{"compound": "phi-AgIn2", "space_group": "I4/mcm", "method": "TASK", "remark": "not checked against measurements", "Fermi surface area summed over both spins [Å⁻²]": 31.7, "mean Fermi velocity [×10⁵ m/s]": 14.0, "density of states at the Fermi level [states/(eV atom)]": 0.342}
{"compound": "AlBr2(a) → AlBr(a) + Br(a) on Al3Sc(111)-Al/Sc", "method": "optB88-vdW//rev-vdW-DF2", "remark": "the same calculation in rev-vdW-DF2 missed its lab check", "activation barrier from the adsorbed reactant [eV]": 0.13}
{"compound": "splitting of SiCl2SiCl3* into SiCl3* and SiCl2* on the CoSi2(111) surface with silicon as the outermost layer", "method": "rev-vdW-DF2", "remark": "not checked against measurements", "reaction energy (each species adsorbed separately) [eV]": -0.72}
{"compound": "amorphous HfO2 with 6.7 OH per nm²", "system": "reaction O-[C3H9Si]* + Hf(NMe2)4 → O-Hf(NMe2)3* + [C3H9Si]NMe2 (Hf(NMe2)4 = tetrakis(dimethylamido)hafnium) at a full inhibitor layer of hexamethyldisilazane (bound by SiMe3(NHSiMe3) + H* → SiC3H9* + SiC3H11N; 2.5 per nm²), less one molecule per cell,, 1.19 nm² cell", "method": "r2SCAN+rVV10", "remark": "not checked against measurements; one patch of a glass that a learned potential made; other bonds change too", "reaction energy (from the separated reactants to the adsorbed products) [eV]": -1.71, "reaction energy (from the separated reactants to the separated products) [eV]": -0.62}
{"compound": "YF2(H2O)-OY(OH)2(H2O) in an aqueous medium", "system": "before any attack on the bond shown by the dash, its lowest tautomer has a proton moved", "method": "ωB97M-V/SMD//B3LYP-D4", "Y-O Wiberg bond order (bond to the leaving group)": 0.49, "intrinsic atomic orbital charge on the central Y [e]": 1.68, "intrinsic atomic orbital charge on the leaving O [e]": -0.84, "HOMO energy [eV]": -10.547, "LUMO energy (may be a diffuse state) [eV]": 0.451}
{"compound": "short-circuited capacitor of tetragonal P4mm BaTiO3(001) with Co-terminated CoAl(001) electrodes", "system": "16 cation planes thick, ending in TiO2 below and BaO above, CsCl-type CoAl strained to fit the film, abrupt single-domain model, polarized away from the top interface, planes counted from the interface that the polarization points away from", "method": "r2SCAN+rVV10", "remark": "not checked against measurements", "density of states at the Fermi level in cation plane 7 [per eV per cation]": 2.4e-06, "density of states at the Fermi level in cation plane 8 [per eV per cation]": 0.00013, "density of states at the Fermi level in cation plane 9 [per eV per cation]": 7.3e-06, "density of states at the Fermi level in cation plane 10 [per eV per cation]": 0.00095, "density of states at the Fermi level in cation plane 11 [per eV per cation]": 5.6e-05, "density of states at the Fermi level in cation plane 12 [per eV per cation]": 0.0074}
{"compound": "amorphous InGaZnO_x (In/Ga/Zn molar ratio 1/1/2)", "system": "O atom (neighbours Zn at 1.96 Å (which has 4 O), In at 2.05 Å (4 O), In at 2.14 Å (5 O); 2.45 Å from the defect) at an O vacancy (charge +2; the missing O was bonded to 2 In and 1 Ga; nearest metals In at 2.2 Å, Ga at 2.5 Å, In at 2.5 Å, Zn at 3.4 Å and In at 3.9 Å), convolved with a 1 eV broadening function, energies calibrated on the observed peak of ZnO", "method": "r2SCAN with a full core hole", "remark": "such values missed their lab check; a learned potential made the glass; includes a lasting rearrangement of the glass", "onset of the O K-edge absorption (where the cross-section reaches 0.25 Mb) [eV]": 530.92, "centroid of the O K-edge absorption (over 528 to 548 eV) [eV]": 538.04, "peak energy of the O K-edge absorption (1st of 2 peaks) [eV]": 532.2, "peak energy of the O K-edge absorption (2nd of 2 peaks) [eV]": 536.6}
{"compound": "reaction chain-C6* → CCCC* + C2* on Al-terminated θ-CuAl2(001)", "system": "chain-C6: a chain of bare carbon atoms", "method": "RPBE//rev-vdW-DF2", "remark": "the surface itself rearranges", "activation barrier from the adsorbed reactant [eV]": 1.72}
{"compound": "gas-phase abstraction Ru(EtCp)(dmpd) + OH → Ru(CH3C(CH2)CHC(CH2)CH2)(EtCp) + H2O", "system": "dmpd: 2,4-dimethylpentadienyl", "method": "r2SCAN-D4//ωB97X-D3(BJ)", "remark": "the same calculation in ωB97M-V missed its lab check on activation energies; part of the path wasn't followed, so the barrier may be higher", "activation enthalpy at 298 K (from separated reactants, doublet path) [kJ/mol]": -41.6}
{"compound": "a-HfF4", "system": "ligand transfer F* + SiCl2(CH3)2 → Cl* + SiFCl(CH3)2, which hands Cl to a top Hf atom (originally bonded to 6 F), 1.39 nm^2 surface supercell", "method": "r2SCAN+rVV10", "remark": "one site of one small amorphous model", "Cl-Hf distance at the transition state (a bond that the reaction forms) [Å]": 2.49, "Si-F distance at the transition state (a bond that the reaction forms) [Å]": 1.93, "Si-Cl distance at the transition state (a bond that the reaction breaks) [Å]": 2.52, "F-Hf distance at the transition state (a bond that the reaction breaks) [Å]": 2.05, "lower bound on the transition state's imaginary frequency [cm-1]": 108}
{"compound": "N2 on F/Mo(110) at an F precoverage of 10.7 atoms/nm²", "system": "cell cross-section 1.12 nm^2", "method": "r2SCAN+rVV10//rev-vdW-DF2", "remark": "the same calculation in rev-vdW-DF2 missed its lab check on clean surfaces; the layer rearranges into a higher form than its reference, and a lower one may exist; the layer has a lower arrangement that the search missed", "adsorption energy (negative if bound) [eV]": -1.22, "change in adsorption energy from the clean surface (positive if weaker) [eV]": 0.58}
{"compound": "one Mo atom on suspended graphene with a V2 defect whose 4 dangling-bond atoms are exchanged alternately for N and O", "method": "HSE06+rVV10 on r2SCAN+rVV10 geometries", "remark": "not checked against measurements; leaving the opening costs more; a lower state that displaces an atom of the sheet isn't counted", "barrier to pass through the sheet from its deepest site [eV]": 1.07}
{"compound": "the aqueous conversion of [RuF2(OH)3(H2O)]⁻ (octahedral, triplet) to [RuF2(OH)3]⁻ (trigonal bipyramidal, singlet)", "system": "balanced by liquid water", "method": "PBE0-D3(BJ)/SMD//B3LYP-D4 with no outer waters", "remark": "not checked against measurements", "standard Gibbs energy change at 25 °C [kJ/mol]": 21.6}
{"compound": "tetragonal PbTiO3", "space_group": "P4mm", "system": "Zr on Pb's site", "method": "r2SCAN meta-GGA", "distance from the Zr atom to its nearest neighbour, O (charge +2) [Å]": 2.17, "displacement of the Zr atom from the lattice site (charge +2) [Å]": 0.29, "distance from the Zr atom to its nearest neighbour, O (charge +1) [Å]": 2.18, "displacement of the Zr atom from the lattice site (charge +1) [Å]": 0.27}
{"compound": "methyl-terminated OSG (SiCOH) with Me/Si ≈ 0.67 (Si27C18O45H54 cell)", "system": "reaction Si-O + H2 → Si-H + H-O of one molecule with one Si-O bond, for one representative 1.64 Å Si–O bond, attacked Si coordinated by 3 O and 1 C, leaving O by 2 Si, Si–O–Si angle 134°", "method": "rev-vdW-DF2 on r2SCAN+rVV10 geometries", "remark": "barely checked against measurements; the glass is a bond-switching model; probably about 0.2 eV too low, to judge by coupled cluster on molecules", "transition-state energy (relative to the free gas and the empty glass) [eV]": 2.63, "activation barrier (from the molecule's lowest state beside the bond) [eV]": 2.73}
{"compound": "an isolated pair of neutral Ba atoms", "system": "lowest electronic state found, relative to the separate atoms", "method": "scalar-relativistic Hartree-Fock", "remark": "not checked against measurements", "interaction energy (0.8 Å apart) [eV]": 833.4, "interaction energy (0.9 Å apart) [eV]": 544.1, "interaction energy (1 Å apart) [eV]": 368.8, "interaction energy (1.1 Å apart) [eV]": 260.7, "interaction energy (1.2 Å apart) [eV]": 189.0, "interaction energy (1.3 Å apart) [eV]": 138.9}
{"compound": "amorphous InGaZnO_x (In/Ga/Zn molar ratio 2/3/1)", "system": "O atom (neighbours Ga at 1.81 Å (which has 3 O), Ga at 1.86 Å (4 O), In at 2.23 Å (6 O); 3.09 Å from the defect) at an O vacancy (charge +1; the missing O was bonded to 2 In and 2 Ga; nearest metals Ga at 1.9 Å, In at 2.0 Å, In at 2.6 Å, Ga at 2.7 Å and Zn at 3.0 Å)", "method": "r2SCAN meta-GGA", "remark": "a learned potential made the glass; this form is never the stable one in HSE06", "net s spin on the atom (in its PAW sphere) [electrons]": 0.006, "net p spin on the atom (in its PAW sphere) [electrons]": 0.084}
{"compound": "RhAl", "space_group": "Pm-3m, no. 221", "system": "freestanding [111]-oriented nanowire, 1.33 nm in diameter,, longitudinal transport at 300 K, one 54-atom Al27Rh27 unit per period", "method": "r2SCAN meta-GGA", "remark": "not checked against measurements", "ballistic conductance (Fermi level shifted by -0.2 eV) [G₀]": 5.32, "ballistic conductance (Fermi level shifted by -0.1 eV) [G₀]": 5.05, "ballistic conductance (Fermi level shifted by +0.1 eV) [G₀]": 7.20, "ballistic conductance (Fermi level shifted by +0.2 eV) [G₀]": 5.07}
{"compound": "free-standing pentagonal PdSe2 ML with C on one Se site", "method": "HSE06 hybrid DFT", "remark": "a hybrid suits the metal reservoir poorly; a lower bound, as the guest's own compounds aren't counted; not checked against measurements", "formation energy when neutral (Se-rich, with C from graphite) [eV]": 3.52, "formation energy when neutral (Pd-rich, with C from graphite) [eV]": 2.87}
{"compound": "amorphous InGaZnO4 of low density (5.53 g/cm³)", "system": "O atom (bonded to 4 In; 3.52 Å from the defect) at interstitial H (charge -1; as a hydroxyl; nearest metals Ga at 2.4 Å, In at 2.6 Å, In at 2.7 Å, Ga at 2.7 Å and Ga at 2.9 Å)", "method": "LAK on r2SCAN geometries", "remark": "such values missed their lab check; a learned potential made the glass; metals trap two of the electrons, and in HSE06 such forms are almost never as stable as charge +1", "quadrupole coupling C_Q of ¹⁷O [MHz]": -2.15}
{"compound": "L12 Al3Lu", "method": "r2SCAN+SOC", "remark": "not checked against measurements", "ballistic conductance per area (across the (001) plane) [×10¹⁵ S/m²]": 0.572, "ballistic conductance per area (across the (110) plane) [×10¹⁵ S/m²]": 0.566, "ballistic conductance per area (across the (111) plane) [×10¹⁵ S/m²]": 0.541, "ballistic conductance per area (mean over all planes) [×10¹⁵ S/m²]": 0.563}
{"compound": "the gas-phase dissociative electron attachment e⁻ + tBuCOOH → CH3C(CH2)(CH3)C(O)OH⁻ (rearranged) + H", "system": "parent molecule: pivalic acid", "method": "ωB97M-V//ωB97X-D3(BJ)", "remark": "not checked against measurements", "thermochemical threshold energy at 0 K [eV]": 1.31}
{"compound": "α-cristobalite SiO2(101) with 4.9 single silanols per nm²", "system": "reaction O-Zr(NEtMe)3* + NH3 → O-Zr(NH2)(NEtMe)2* + HNEtMe (co-reactant's ligand exchange; following O-H* + Zr(NEtMe)4 → O-Zr(NEtMe)3* + HNEtMe; the grafted Zr is bonded to one O and one OH of the surface), 1.63 nm² cell", "method": "r2SCAN+rVV10", "remark": "this method missed its lab check on barriers; a lower path may exist", "activation barrier (from the adsorbed state) [eV]": 0.57, "transition-state energy (relative to the separated reactants) [eV]": -0.24, "reverse barrier (from an intermediate) [eV]": 0.26, "overall barrier (largest rise from any state to a later one, desorption included) [eV]": 1.42}
{"compound": "4H-SiC", "system": "Sc_Si, substitutional 2a site bonded to 4 C, mean bond length at the site 1.88 Å, atoms exchanged with the pure elemental phases", "method": "r2SCAN with HSE06 band edges", "remark": "not checked against measurements", "formation energy with Fermi level in mid gap [eV]": 1.83, "most stable charge with Fermi level in mid gap [e]": -1}
{"compound": "bare α-Al2O3(0001)", "system": "surface Al atom (bonded to 3 O, and to N of the adsorbate; 0.4 Å above the adsorbate-free surface's top heavy atom; one of 2 alike) beside the adsorbed product of the step Hf(NEtMe)4 → Hf(NEtMe)3* + NEtMe*, coverage 0.73 per nm²", "method": "PBEsol ΔSCF on r2SCAN+rVV10 geometries", "remark": "its lab check passed, but had no case like this; the product may have lower forms", "core-level Al 2p3/2 binding-energy shift (relative to the substrate's own line) [eV]": -0.47}
{"compound": "gas-phase dissociative ionization e⁻ + SbMe2 → SbMe⁺ + CH3 + 2 e⁻", "method": "CCSD(T)//ωB97X-D3(BJ)", "remark": "not checked against measurements", "thermochemical threshold energy at 0 K [eV]": 10.16}
{"compound": "gaseous Fe(C6H6)⁻", "system": "quartet, anion of: (benzene)iron", "method": "r2SCAN-D4//ωB97X-D3(BJ)", "remark": "the doublet is spin-contaminated, so the true gap may differ much; a ground state's spin is unsure", "electronic energy of the doublet relative to the quartet [eV]": 0.36}
{"compound": "one Rh atom on free-standing monolayer 1H-WS2 with a vacancy of one W and all its six S neighbours", "method": "rev-vdW-DF2 on r2SCAN+rVV10 geometries", "remark": "the same calculation in r2SCAN+rVV10 missed its lab check; the empty opening is metastable", "binding energy (at its deepest site, against the free atom, positive if bound) [eV]": 7.47, "energy relative to an adatom on the pristine sheet (at its deepest site) [eV]": -4.48}
{"compound": "Ru(0001) surface with a 1/4 ML p(2×2) oxygen adlayer in hcp hollow sites", "system": "Cl atom (in Cl3OW; bonded to W) of reacted WOCl4 (split into Cl3OW (on O and Ru) and Cl (on Ru)), coverage 0.99 × 10¹⁴ cm⁻²", "method": "r2SCAN+rVV10", "remark": "other products may be lower", "bond length Cl-W [Å]": 2.30, "height above the adsorbate-free surface's top heavy atom [Å]": 3.2}
{"compound": "substitutional Bi on the B site (Bi_B) in freestanding monolayer h-BN", "method": "HSE06 hybrid DFT", "remark": "such sites, shapes and spins missed their lab check", "net spin moment (charge 0) [μB]": 0.0, "distance from the Bi atom to its nearest neighbour, N (charge 0) [Å]": 2.09, "Bader charge of the Bi atom (charge 0) [e]": 1.60, "net spin moment (charge -1) [μB]": 1, "distance from the Bi atom to its nearest neighbour, N (charge -1) [Å]": 2.15, "Bader charge of the Bi atom (charge -1) [e]": 1.04}
{"compound": "AlN in the zinc blende structure with beryllium occupying 12.5% of the cation sites and compensating vacancies at 4.17% of the nitrogen sites", "system": "fully relaxed, single Al42Be6N46 SQS", "method": "DFT-LDA", "remark": "not checked against measurements", "energy relative to the wurtzite phase [meV per formula unit]": 80.1}
{"compound": "substitutional gallium impurity on a host site 0.7 Å below the stepped (211) face of iridium", "method": "rev-vdW-DF2", "height of Ga above the clean surface's top atoms [Å]": -0.43, "displacement of Ga from the lattice site [Å]": 0.34, "distance from Ga to the nearest Ir [Å]": 2.65, "Bader charge of Ga [e]": 0.68, "largest displacement of a host atom [Å]": 0.10}